Simulation summary

CaBa2Li2 [I4/mmm] / r²SCAN / calculated band gap 0.00 eV